Simulation summary

With DFT-PBEsol, we obtain for VCr2 (Fd-3m) (at the lattice parameters of NbCr2) a lowest zone-centre optic mode frequency (negative when imaginary) of 170.6 cm⁻¹.
Calculations on FeCu4S4 (I-42m) with PET-OMat-S (machine-learned potential) yield a bulk modulus K of 75 GPa.
With DFT-HSE06, we obtain for CsRbNaAlH6 (F-43m) a calculated min. direct gap of 3.636 eV.
With SevenNet-0 (machine-learned potential), we obtain for BaTlO6I (P312) an isotropic shear modulus μ (Hill approximation) of 27.51 GPa, an E_VRH of 73.17 GPa, an elastic tensor component C11 of 142.1 GPa, an elastic tensor component C12 of 84.54 GPa, an elastic tensor component C13 of 43.48 GPa and an elastic tensor component C33 of 75.14 GPa.
With DFT-HSE06, we obtain for BeSe (P42/mnm) an enthalpy of formation of -0.9 eV atom⁻¹.
With DFT-HSE06, we obtain for Au3Cu2Sn (R32) a V/N of 18 A^3/atom.
With PET-OMat-S (machine-learned potential), we obtain for Zr3As (Pm-3n) an enthalpy of formation of -0.4 eV atom⁻¹.
Calculations on LaNi4Zn2 (I4/mmm) with DFT-PBEsol yield a bulk modulus K of 131 GPa.
Calculations on IrIn2 (Fm-3m) with rMGGAC yield a density of states N(E) averaged over approximately EF ± 0.2 eV of 0.482 states/eV per atom and a mean magnitude of the group velocity on the Fermi surface of 8.640 10⁵ m/s.
With WC, we obtain for ScIrRhGa (F-43m) a lowest zone-centre optic mode frequency (negative when imaginary) of 162.0 cm⁻¹.
Calculations on TiTaAl2 (Cmmm) with SCAN yield a V/N of 16 A^3/atom.
With DFT-PBEsol, we obtain for SrZnOTe (P63mc) (biaxial ε∥ = -1.5%, (10-10) plane) a calculated min. direct gap of 1.917 eV.
With DFT-PBEsol, we obtain for Ba2Tl2O5 (Ima2) (ε_biax = +2.4% in the (001) plane, all other strains zero) a total energy per atom referenced to zero strain of 12.39 meV atom⁻¹ and an avg. in-plane stress (+ = tension) of 4.326 GPa.
Calculations on MoGeP (P4/nmm) with PET-MAD-S 1.6 (machine-learned potential) yield a bulk modulus K of 161 GPa.
Calculations on Mg3Y6Al2In (Immm) (sheared by +1.5% between the [010] and [001] axes) with DFT-r2SCAN yield a lowest zone-centre optic mode frequency (negative when imaginary) of 51.07 cm⁻¹.
With DFT-PBEsol, we obtain for TiTaSb (I4/mmm) (sheared by +1.8% between the [001] and [110] axes) (remark: without LO-TO splitting) a top zone-centre optical mode of 249 cm⁻¹.